DFT results

crystal, space group, case, functional, remark, "total Fermi surface area, summed over both spins [Å⁻²]", average carrier speed at the Fermi level [×10⁵ m/s], N(EF) [states/(eV atom)]
SrPt3Al2, No. 191, -, HSE06 hybrid DFT, not checked against measurements; the lattice has imaginary phonons at 295 K in one or more functionals, 19.0, 11.7, 0.209
CaCu5-type LaCu5, No. 191, -, HSE06 hybrid DFT, not checked against measurements, 30.2, 6.23, 0.557
epsilon-NiIn, -, -, TASK, not checked against measurements, 23.2, 7.49, 0.401
LuNi2Ge2, I4/mmm, -, r2SCAN meta-GGA, not checked against measurements, 28.6, 5.54, 0.604
delta-TaN, No. 225, -, HSE06 hybrid DFT, not checked against measurements; the lattice has imaginary phonons at 295 K in one or more functionals, 66.2, 13.1, 0.337
LiB, No. 194, -, HSE06 hybrid DFT, not checked against measurements; the lattice has imaginary phonons at 295 K in one or more functionals, 16.8, 9.47, 0.160
MoPt2, Immm, -, r2SCAN meta-GGA, not checked against measurements; the lattice has imaginary phonons at 295 K in one or more functionals, 36.4, 6.33, 0.602
CsCl-type RhBe, -, -, r²SCAN + SOC, not checked against measurements, 56.2, 8.47, 0.671
MgCu2-type Al2Sc, -, -, RPBE, not checked against measurements, 21.7, 4.49, 0.629
ScRu3C, No. 221, -, TASK, not checked against measurements, 24.7, 5.04, 0.495
CrB-type YSi, Cmcm, -, HSE06 hybrid DFT, not checked against measurements, 17.3, 5.99, 0.409
B2 RuGa, -, -, r²SCAN (VASP), not checked against measurements, 52.5, 6.91, 0.872
NiCuSb2, P-3m1, -, RPBE, not checked against measurements, 25.7, 8.46, 0.389
body-centered cubic Ta, -, -, RPBE, not checked against measurements, 69.7, 6.49, 1.34
Mg2Cu3Si, P63/mmc, -, HSE06 hybrid DFT, not checked against measurements, 20.4, 10.1, 0.182
LaRh3Si2, No. 191, -, GGA-PBEsol, not checked against measurements; the lattice has imaginary phonons at 295 K in one or more functionals, 18.4, 7.82, 0.258
RhTe, No. 194, -, TASK, not checked against measurements, 29.5, 7.24, 0.561
Ni5Al3, No. 65, a < b setting, r2SCAN meta-GGA, not checked against measurements, 24.3, 4.28, 0.472
L12 ZrRh3, -, -, GGA-PBEsol, not checked against measurements, 43.2, 5.42, 0.885
CaAg, No. 63, -, r²SCAN + SOC, not checked against measurements, 22.3, 7.07, 0.650
Li2MgIn, No. 225, -, TASK, not checked against measurements, 24.4, 11.3, 0.256
Li2AgIn, No. 216, -, r2SCAN meta-GGA, not checked against measurements, 31.2, 11.3, 0.309
Ir, -, -, r²SCAN (VASP), not checked against measurements, 81.5, 8.89, 0.857
Li2Pd, No. 191, -, GGA-PBEsol, not checked against measurements; the lattice has imaginary phonons at 295 K in one or more functionals, 24.2, 8.98, 0.240